When Ta$_2$NbRuN$_4$ (space group Pmm2) is calculated with DFT-r2SCAN, the density of states within about 0.2 eV of the Fermi level is 0.414 states/eV per atom. We ran rVV10 on GeBi$_2$SeTe$_3$ (space group R3m) (+1.2% biaxial strain in the (11-20) plane) (remark: without LO-TO splitting) and found that its highest zone-center phonon is 166 cm-1. When Ta$_6$NiPt$_3$ (space group Amm2) (-1.5% biaxial strain in the (100) plane) is calculated with PET-OMat-S (machine-learned potential) (remark: without LO-TO splitting), the highest zone-center phonon is 183 cm-1. When Sr$_2$Zn (space group I4/mmm) is calculated with DFT-HSE06, the calculated band gap is 0.00 eV. We ran DFT-r2SCAN on ScNi$_4$Zn (space group F$\bar{4}$3m) and found that its formation energy is -0.39 eV/atom. When Ti$_4$GePN$_2$ (space group P$\bar{6}$m2) (on the lattice of V4GePN2) is calculated with DFT-r2SCAN, the resistivity from phonons at 300 K (in the basal plane) is 17.13 μΩ cm, the resistivity from phonons at 300 K (along c) is 32.49 μΩ cm, the electron-phonon coupling constant λ is 0.318 and the electrons' mean free path at 300 K is 8.139 nm. We ran DFT-PBEsol on PdCaF$_6$ (space group R$\bar{3}$) (remark: without LO-TO splitting) and found that its highest zone-center phonon is 586 cm-1. We ran SCAN+rVV10 on RbCoF$_6$ (space group R$\bar{3}$m) and found that its density of states within about 0.2 eV of the Fermi level is 0.843 states/eV per atom, its spin polarisation near the Fermi level is -100 % and its largest spin moment on one atom is 1.256 μB. We ran BEEF-vdW on TaFeCoSi (space group F$\bar{4}$3m) and found that its formation energy is -0.40 eV/atom. We ran r2SCAN+D3(BJ) on Nb2HgCl6 (space group C2/m) and found that its mean distance from the Hg site to its 6 nearest neighbours is 3.328 Å. We ran DFT-r2SCAN on Ca$_2$CdS$_3$ (space group Immm) and found that its formation energy is -1.63 eV/atom. When Nb$_5$Pb (space group Cmmm) is calculated with MACE-MPA-0 (machine-learned potential), the formation energy is 0.08 eV/atom. We ran DFT-r2SCAN on HfZrCoNi (space group Amm2) (+2% biaxial strain in the (001) plane, other dimensions held) and found that its calculated band gap is 0.00 eV. When YScZnAg (space group P4mm) is calculated with DFT (LDA), the density of states within about 0.2 eV of the Fermi level is 0.994 states/eV per atom and the mean Fermi velocity is 2.457 10⁵ m/s. When Ta$_3$TiC$_2$ (space group Pm) is calculated with DFT-PBEsol (remark: without LO-TO splitting), the highest zone-center phonon is 689 cm-1. When Ca2NbO3 (space group C2/m) is calculated with DFT-PBEsol, the density is 5.066 g/cm³, the mean distance to the nearest neighbour is 2.286 Å, the lattice constant a is 5.508 Å, the lattice constant b is 3.187 Å, the lattice constant c is 8.256 Å and the β of the conventional cell is 90.02 °. We ran N12 on ordered In$_{0.5}$Al$_{0.5}$P$_{0.5}$As$_{0.5}$ (space group P3m1) (-3% uniaxial strain along [1-100]) and found that its volume is 23.2 Å³/atom. We ran HSE06+D3(BJ) on YZnPS (space group R$\bar{3}$m) and found that its lowest optical phonon at the zone centre (negative if imaginary) is 50.37 cm⁻¹. When Zr$_2$O (space group P4$_2$/mnm) is calculated with DFT-PBEsol, the volume is 15.6 Å³/atom. We ran DFT (LDA) on Ca$_3$Ta$_2$O$_8$ (space group R$\bar{3}$m) and found that its electron effective mass is 0.45 m_e. When LaLuCu$_2$O$_2$Se$_2$ (space group P4mm) (+2% biaxial strain in the (100) plane, other dimensions held) is calculated with MACE-MPA-0 (machine-learned potential), the energy relative to the unstrained cell is 6.097 meV/atom and the mean in-plane stress, positive in tension is 2.727 GPa. When MnCr$_2$Se$_4$ (space group P$\bar{1}$) (-2% biaxial strain in the (001) plane) is calculated with HISS (remark: doubtful), the largest spin moment on one atom is 4.600 μB, the energy relative to the unstrained cell is 7.766 meV/atom and the mean in-plane stress, positive in tension is -3.046 GPa. When Mg$_2$CdC$_3$N$_6$ (space group C2/m) is calculated with PET-OMAD-S (machine-learned potential), the shear modulus (Hill average) is 28.82 GPa, the Young's modulus (Hill average) is 78.74 GPa, the highest zone-centre vibration of the computed cell is 2085 cm⁻¹, the energy of mixing from MgCN2 and CdCN2 in the R-3m structure is 0.940 meV/atom, the Poisson's ratio (Hill average) is 0.366 and the longitudinal speed of sound in a polycrystal is 6.361 km/s. We ran DFT-r2SCAN on In$_3$P$_2$As (space group Pmn2$_1$) and found that its density is 5.002 g/cm³, its mean distance to the nearest neighbour is 2.570 Å, its lattice constant a is 4.224 Å, its lattice constant b is 12.69 Å, its lattice constant c is 5.965 Å and its mean distance from the In site to its 4 nearest neighbours is 2.587 Å. We ran DFT-PBEsol on Ga$_6$AlSb$_7$ (space group I$\bar{4}$m2) and found that its bulk modulus is 52 GPa. We ran DFT-r2SCAN on AuAlSe$_2$ (space group P4$_2$/m) (on the lattice of AgAlSe2) and found that its mean distance to the nearest neighbour is 2.426 Å and its mean distance from the Au site to its 2 nearest neighbours is 2.437 Å. We ran DFT-r2SCAN on Be$_2$Cd$_3$S$_3$Te$_2$ (space group R3m) and found that its volume is 24.4 Å³/atom. When ordered La$_2$P$_{0.5}$Sb$_{0.5}$Bi (space group P2/m) is calculated with r2SCAN+D3(BJ), the formation energy is -1.45 eV/atom. We ran HSE12s on Mg$_2$Zr$_3$In$_3$ (space group C222) and found that its volume is 22.5 Å³/atom. When ordered Mg$_{0.25}$Zn$_{0.75}$Se$_{0.5}$Te$_{0.5}$ (space group P3m1) is calculated with PBEsol+U+D3(BJ)+SOC, the lowest optical phonon at the zone centre (negative if imaginary) is 24.59 cm⁻¹. When Ti$_3$C$_2$ (space group C2/m) is calculated with DFT-r2SCAN, the lattice constant a is 5.309 Å, the lattice constant b is 9.179 Å, the lattice constant c is 5.288 Å, the density is 4.592 g/cm³, the mean distance to the nearest neighbour is 2.096 Å and the β of the conventional cell is 109.8 °. We ran r2SCAN+D3(BJ) on TiF (space group R$\bar{3}$m) (+2% biaxial strain in the (0001) plane) and found that its volume is 13.2 Å³/atom.